Computed values

With PBEsol on HSE06 geometries, we obtain for the Cd_Ga-P_N associate in wurtzite gallium(III) nitride (charge 0, spin 1/2, about Cs symmetry, nucleus: Cd with 3 N at 2.12 to 2.13 Å and 1 P at 2.42 Å, part of the defect, 2.42 Å from the atom with the most spin) a net spin on the atom (in its Voronoi cell) of 0.092 electrons.
With DD-PBE0 on HSE06 geometries, we obtain for Y_Hf in ferroelectric orthorhombic hafnium dioxide (charge +1, spin 1, about C1 symmetry, nucleus: Hf with 7 O at 2.05 to 2.21 Å, 4.2 Å from the atom with the most spin) (remark: a lower, rearranged state exists; the defect's images may have set the spin's place; the electron may be partly the host's own) a net spin on the atom (in its Voronoi cell) of -0.018 electrons.
With r2SCAN on HSE06 geometries, we obtain for the Au_Si-Fe_i associate in silicon-I (charge +1, spin 1, about Cs symmetry, nucleus: Si with 4 Si at 2.34 to 2.40 Å and 1 Fe at 2.57 Å, 2.57 Å from the atom with the most spin) (remark: may be spin-contaminated) a net spin on the atom (in its Voronoi cell) of 0.028 electrons.
With r2SCAN on HSE06 geometries, we obtain for the P_C-Sc_Si associate in 4H-silicon carbide (4H polytype, charge +1, spin 1/2, on the quasi-cubic site of C and the quasi-cubic site of Si, about Cs symmetry, nucleus: C with 3 Si at 1.86 to 1.91 Å and 1 Sc at 2.14 Å, with the most spin) a net spin on the atom (in its Voronoi cell) of 0.535 electrons.
With PBEsol on HSE06 geometries, we obtain for the Ga_Si-Ga_Si associate in α-quartz silicon dioxide (charge -1, spin 1/2, about C1 symmetry, nucleus: Si with 4 O at 1.59 to 1.62 Å, 3.4 Å from the atom with the most spin) a net spin on the atom (in its Voronoi cell) of 0.000 electrons.
Calculations on the Si_Ge-H_i associate in diamond-cubic germanium (Fd-3m) (at the measured lattice, charge 0, spin 1/2, about C3v symmetry, nucleus: Ge with 4 Ge at 2.44 to 2.45 Å, 7.66 Å from the atom with the most spin, mean of 3 alike) with r2SCAN on HSE06 geometries (remark: this charge is never the stable one; probably depends on the cell's size) yield a net spin on the atom (in its Voronoi cell) of 0.008 electrons.
Calculations on the Ti_Hf-Y_Hf associate in hafnon (hafnium orthosilicate) (charge 0, spin 1/2, about C1 symmetry, nucleus: Y with 8 O at 2.20 to 2.43 Å, part of the defect, 2.33 Å from the atom with the most spin) with r2SCAN on HSE06 geometries yield a net spin on the atom (in its Voronoi cell) of -0.001 electrons.
With PBEsol on HSE06 geometries, we obtain for Au on Sn's site in rutile SnO2 (P42/mnm) (charge 0, spin 1/2, about C2h symmetry, nucleus: Sn with 6 O at 2.02 to 2.07 Å, 3.75 Å from the atom with the most spin, mean of 2 alike) a net spin on the atom (in its Voronoi cell) of 0.003 electrons.
Calculations on the Ga_Zr-Sc_Zr associate in monoclinic zirconium oxide (P21/c) (charge -1, spin 1/2, about C1 symmetry, nucleus: Sc with 7 O at 2.06 to 2.29 Å, part of the defect, 2.29 Å from the atom with the most spin) with PBEsol on HSE06 geometries (remark: this charge is never the stable one) yield a net spin on the atom (in its Voronoi cell) of -0.009 electrons.
With HSE06, we obtain for the N_As-Se_As associate in cubic gallium(III) arsenide (charge 0, spin 1/2, about Cs symmetry, nucleus: Ga with 4 As at 2.45 to 2.47 Å, 7.61 Å from the atom with the most spin, mean of 2 alike) (remark: this charge is never the stable one; the cell is far too small for this state) a net spin on the atom (in its Voronoi cell) of 0.016 electrons, a net s spin on the atom (in its PAW sphere) of 0.009 electrons and a net p spin on the atom (in its PAW sphere) of 0.005 electrons.
Calculations on Co_Si in zinc-blende Si0.5Ge0.5 (an ordered alloy, charge -2, spin 3/2, about Td symmetry, nucleus: Ge with 1 Co at 2.36 Å and 3 Si at 2.39 Å, 2.36 Å from the atom with the most spin, mean of 4 alike) with r2SCAN on HSE06 geometries yield a net spin on the atom (in its Voronoi cell) of 0.061 electrons.
Calculations on Cd_Ga in β-gallia (C2/m) (charge +1, spin 1, on the Ga site with 6 O at a mean 2.00 Å, about Cs symmetry, nucleus: Cd with 6 O at 2.06 to 2.20 Å, part of the defect, 2.17 Å from the atom with the most spin) with PBEsol on HSE06 geometries yield a net spin on the atom (in its Voronoi cell) of 0.207 electrons.
Calculations on Re_Ti in tetragonal strontium titanium oxide (I4/mcm) (charge 0, spin 3/2, about C4h symmetry, nucleus: Re with 6 O at 1.99 Å, part of the defect and with the most spin) with DD-PBE0 on HSE06 geometries (remark: some of the distortion may be the host's own) yield a net spin on the atom (in its Voronoi cell) of 1.857 electrons.
Calculations on the La_Zr-Ti_Hf associate in ordered Hf0.5Zr0.5O2 (Pc) (polar orthorhombic phase, Hf and Zr in alternate (001) planes, charge 0, spin 1/2, about C1 symmetry, nucleus: Ti with 7 O at 1.82 to 2.59 Å, part of the defect, 2.59 Å from the atom with the most spin) with r2SCAN on HSE06 geometries (remark: a lower, rearranged state exists) yield a net spin on the atom (in its Voronoi cell) of -0.022 electrons.
Calculations on Zn_La in hexagonal lanthanum(III) oxide (P-3m1) (charge 0, spin 1/2, about Cs symmetry, nucleus: La with 7 O at 2.34 to 2.80 Å, 2.8 Å from the atom with the most spin, mean of 2 alike) with DD-PBE0 on HSE06 geometries (remark: a lower, rearranged state exists) yield a net spin on the atom (in its Voronoi cell) of -0.005 electrons.
With r2SCAN on HSE06 geometries, we obtain for the Ga_Al-Cu_i associate in α-aluminium oxide (charge +2, spin 1/2, about C1 symmetry, nucleus: Cu with 6 O at 1.90 to 2.04 Å and 2 Al at 2.24 to 2.25 Å, part of the defect and with the most spin) a net spin on the atom (in its Voronoi cell) of 0.634 electrons.
With r2SCAN on HSE06 geometries, we obtain for the Al_C-N_C associate in diamond (carbon) (charge -1, spin 1/2, about Cs symmetry, nucleus: C with 4 C at 1.53 to 1.55 Å, 2.35 Å from the atom with the most spin, mean of 2 alike) a net spin on the atom (in its Voronoi cell) of 0.031 electrons.